{"formula": "second transition state in the aqueous oxidation of the Si-H bond of SiF3-H by H2O2 with HCl", "case": "3 further explicit waters, etchant at 1 mol/L, its parts already together, multistep oxidation; at this point: Si-O forms, H-O forms, Si-H breaks, O-O breaks and H transfer", "xc": "ωB97M-V/SMD//B3LYP-D4", "Si-H WBO (bond to leaving group)": 0.56, "IAO partial charge of the central Si [e]": 1.88, "IAO atomic charge on the departing H atom [e]": -0.18, "Si-O Wiberg bond order (forming bond)": 0.04}
{"formula": "first intermediate in the aqueous cleavage of the Si-H bond of Si-H at a corner of a ten-atom cage cut from silicon and capped with H, as on a (111) face (a cluster model of silicon) by water (helped by NH3)", "case": "3 further explicit waters, etchant at 1 mol/L, associative path; at this point: adduct", "xc": "ωB97M-V/SMD//B3LYP-D4", "Si-H WBO (bond to leaving group)": 0.90, "IAO partial charge of the central Si [e]": 0.51, "IAO atomic charge on the departing H atom [e]": -0.15, "Wiberg bond order of the new Si–O bond": 0.48}
{"formula": "the intermediate in the aqueous oxidation of the Si-H bond of Si(SiH3)2(OH)-H (a cluster model of silicon) by H2O2", "case": "3 further explicit waters, etchant at 1 mol/L, multistep oxidation; at this point: adduct", "xc": "ωB97M-V/SMD//B3LYP-D4", "Si-H WBO (bond to leaving group)": 0.76, "IAO partial charge of the central Si [e]": 0.75, "IAO atomic charge on the departing H atom [e]": -0.27}
{"formula": "first transition state in the aqueous oxidation of the Si-H bond of Si(SiH3)F2-H (a cluster model of silicon) by H2O2 with HF", "case": "3 further explicit waters, etchant at 1 mol/L, its parts already together, multistep oxidation; at this point: Si-O forms and H transfer", "xc": "ωB97M-V/SMD//B3LYP-D4", "Si-H WBO (bond to leaving group)": 0.85, "IAO partial charge of the central Si [e]": 1.31, "IAO atomic charge on the departing H atom [e]": -0.21, "Si-O Wiberg bond order (forming bond)": 0.40}
{"formula": "the first transition state in the aqueous cleavage of the Si-H bond of Si(OH)3-H by HF with H3O⁺", "case": "3 further explicit waters, etchant at 1 mol/L, its parts already together, associative path; at this point: Si-F forms and H transfer", "xc": "ωB97M-V/SMD//B3LYP-D4", "Si-H WBO (bond to leaving group)": 0.84, "IAO partial charge of the central Si [e]": 1.67, "IAO atomic charge on the departing H atom [e]": -0.21, "Si-F Wiberg bond order (forming bond)": 0.21}